compound	symmetry	case	functional	remark	result	lab value
ThCu2Pb2	P4/nmm	on the lattice of ThCu2Sn2	optB88-vdW	-	density of states within about 0.2 eV of the Fermi level 0.284 states/eV per atom	-
Ga2TeS	R-3m	+0.5% biaxial strain in the (10-10) plane	DFT-LDA	-	density of states within about 0.2 eV of the Fermi level 0.439 states/eV per atom; mean Fermi velocity 8.233 10⁵ m/s; energy relative to the unstrained cell 0.392 meV/atom; mean in-plane stress, positive in tension 0.508 GPa	-
Au3Sn2Cu2Al2	P3m1	-	WC	-	density of states within about 0.2 eV of the Fermi level 0.319 states/eV per atom	-
SMoO6	P4/mmm	at 5 GPa	GGA-PBEsol	-	density of states within about 0.2 eV of the Fermi level 0.388 states/eV per atom	-
WMo3N4	P-3m1	-1% biaxial strain in the (0001) plane	TPSS	-	density of states within about 0.2 eV of the Fermi level 0.361 states/eV per atom	-
LaYFe2O6	P4/mmm	-	r2SCAN+rVV10	-	density of states within about 0.2 eV of the Fermi level 0.305 states/eV per atom; spin polarisation near the Fermi level -47.98 %; largest spin moment on one atom 3.169 μB	-
Ti4C3N	R-3m	-	GGA-PBEsol	-	density of states within about 0.2 eV of the Fermi level 0.204 states/eV per atom	-
GaAl3Sb4	Pmm2	at 4 GPa	GGA-PBEsol	doubtful: the k-mesh, or the interpolation on it, may be too coarse	density of states within about 0.2 eV of the Fermi level 0.478 states/eV per atom	-
CoNiGeSi	Pm	+1% uniaxial strain along [001]	rSCAN	-	density of states within about 0.2 eV of the Fermi level 0.340 states/eV per atom	-
ZrMoC2	P4/mmm	+0.75% biaxial strain in the (001) plane	GGA-PBEsol	-	density of states within about 0.2 eV of the Fermi level 0.424 states/eV per atom; mean Fermi velocity 6.277 10⁵ m/s; mean in-plane stress, positive in tension 5.092 GPa	-
B2 RhAl	Pm-3m	-	GGA-PBEsol	doubtful: the average over energy may be far from the value at the Fermi level itself, and can even change the other way	density of states within about 0.2 eV of the Fermi level 0.266 states/eV per atom	-
FeB-type HfSi	Pnma	+4.5% shear strain between [001] and [010]	r²SCAN	-	density of states within about 0.2 eV of the Fermi level 0.199 states/eV per atom	-
IrCu	P-6m2	+1.5% biaxial strain in the (0001) plane	r²SCAN	-	density of states within about 0.2 eV of the Fermi level 1.228 states/eV per atom; mean Fermi velocity 2.907 10⁵ m/s; energy relative to the unstrained cell 9.443 meV/atom; mean in-plane stress, positive in tension 7.121 GPa	-
La2WS6	R-3	at 1.5 GPa	GGA-PBE	doubtful	density of states within about 0.2 eV of the Fermi level 0.160 states/eV per atom	-
Ti4TaC5	R-3m	-	GGA-PBE	-	density of states within about 0.2 eV of the Fermi level 0.228 states/eV per atom	-
CuGaO2	Cmc21	-0.8% uniaxial strain along [001]	DFT-LDA	doubtful	density of states within about 0.2 eV of the Fermi level 0.141 states/eV per atom	-
CsCl-type RuAl	-	-	RPBE	-	density of states within about 0.2 eV of the Fermi level 0.828 states/eV per atom; mean Fermi velocity 5.353 10⁵ m/s	-
monoclinic Cr3Se4	-	-	LAK	-	density of states within about 0.2 eV of the Fermi level 0.244 states/eV per atom; spin polarisation near the Fermi level 100 %; largest spin moment on one atom 3.565 μB	ordered moment = 4 μB (for Cr, 4.2 K, Cr I site)
NbW	Pm-3m	-	r²SCAN	-	density of states within about 0.2 eV of the Fermi level 0.603 states/eV per atom; mean Fermi velocity 7.951 10⁵ m/s; shear modulus (Hill average) 75.64 GPa; Young's modulus (Hill average) 205.7 GPa; energy relative to the Cmmm structure 4.05 meV/atom	-
HfFeB	P-62m	-	optB88-vdW	-	density of states within about 0.2 eV of the Fermi level 0.470 states/eV per atom	-
LaIrGe	I41md	+0.8% uniaxial strain along [001]	GGA-PBEsol	-	density of states within about 0.2 eV of the Fermi level 0.538 states/eV per atom; energy relative to the unstrained cell 0.664 meV/atom; uniaxial stress, positive in tension 0.664 GPa	-
Al2Ga2SbBi3	Pm	-	GGA-PBEsol	doubtful	density of states within about 0.2 eV of the Fermi level 0.309 states/eV per atom	-
SrPbRu2O6	Fm-3m	-	PBEsol+U	-	density of states within about 0.2 eV of the Fermi level 0.523 states/eV per atom; spin polarisation near the Fermi level 14.56 %; largest spin moment on one atom 1.176 μB	-
MoReSe4	Cm	on the lattice of MoReTe4	GGA-PBE	-	density of states within about 0.2 eV of the Fermi level 0.529 states/eV per atom; largest spin moment on one atom 0.000 μB	-
Heusler MnNi2Si	-	-	GGA-PBEsol	-	density of states within about 0.2 eV of the Fermi level 0.676 states/eV per atom; mean Fermi velocity 3.962 10⁵ m/s; spin polarisation near the Fermi level -30.84 %; largest spin moment on one atom 3.138 μB	-
HfZrTi2N4	R3m	+3% biaxial strain in the (0001) plane	WC	-	density of states within about 0.2 eV of the Fermi level 0.371 states/eV per atom	-
cubic V3Si	-	+1% biaxial strain in the (111) plane	r²SCAN	-	density of states within about 0.2 eV of the Fermi level 1.404 states/eV per atom; energy relative to the unstrained cell 1.949 meV/atom; mean in-plane stress, positive in tension 2.672 GPa	-
TaMoS4	P-6m2	-	PBE+D3(BJ)	-	density of states within about 0.2 eV of the Fermi level 0.386 states/eV per atom; shear modulus (Hill average) 36.87 GPa; Young's modulus (Hill average) 92.09 GPa; elastic constant C11 213.3 GPa; elastic constant C12 61.84 GPa; elastic constant C13 8.77 GPa	-
ZrTi4N5	I4/m	-1% biaxial strain in the (001) plane	r²SCAN	-	density of states within about 0.2 eV of the Fermi level 0.402 states/eV per atom; energy relative to the unstrained cell 4.474 meV/atom; mean in-plane stress, positive in tension -7.053 GPa	-
L10 AuCu	-	+1% biaxial strain in the (001) plane, other dimensions held	PBE+SOC	-	density of states within about 0.2 eV of the Fermi level 0.307 states/eV per atom	-
Co2Pd	P-3m1	-3% biaxial strain in the (0001) plane	LDA (VWN)	-	density of states within about 0.2 eV of the Fermi level 0.797 states/eV per atom; mean Fermi velocity 4.086 10⁵ m/s; spin polarisation near the Fermi level -52.17 %; largest spin moment on one atom 1.723 μB	-
CoCdB2	Amm2	-	GGA-PBEsol	-	density of states within about 0.2 eV of the Fermi level 0.546 states/eV per atom; mean Fermi velocity 2.968 10⁵ m/s	-